First-principles data

LiSr4Ta2NbO12 (space group I4/mmm) by DD-r²SCANH → calculated band gap 4.79 eV
(10$\bar{1}$0) Ba$_{2}$PdSn$_{6}$ surface (space group #164), slab thickness = 17.8 Å by HSE06 → calculated band gap 0.00 eV
(11$\bar{2}$0) LaPdP surface (space group #194), slab thickness = 4.2 Å by HSE06 → calculated band gap 1.18 eV
Ca$_{6}$SnSiNF (space group #216) by HSEsol+SOC → calculated band gap 0.56 eV